CoCNO₂H₅Cl₂ in C2/c, neutral Cl-site vacancy (VCl), 48-atom cell
functional: r2SCANh
remark: doubtful
calculated largest spacing between adjacent energy levels near the Fermi level: 1.057 eV